{"compound": "RbSrBr3", "space_group": "Pnma, no. 62", "method": "DFT (r2SCAN)", "bulk modulus [GPa]": 17}
{"compound": "Zr3Fe3BeSi2", "space_group": "P-62m, no. 189", "method": "DFT (r2SCAN)", "bulk modulus [GPa]": 138}
{"compound": "MoTcC2", "space_group": "R-3m, no. 166", "method": "DFT (r2SCAN)", "bulk modulus [GPa]": 364}
{"compound": "Y2Fe3RhGe4", "space_group": "P-4m2, no. 115", "method": "DFT (PBEsol)", "bulk modulus [GPa]": 143}
{"compound": "Co6O7", "space_group": "C2/m", "method": "r²SCAN+U+rVV10", "bulk modulus [GPa]": 103}
{"compound": "ZnBe3Mo4N8", "space_group": "Pm, no. 6", "method": "DFT (PBEsol)", "bulk modulus [GPa]": 282}
{"compound": "TiGeO4", "space_group": "P2/c, no. 13", "method": "DFT (r2SCAN)", "bulk modulus [GPa]": 248}
{"compound": "Sr3PbO", "space_group": "P6_3/mmc, no. 194", "method": "DFT (r2SCAN)", "bulk modulus [GPa]": 37}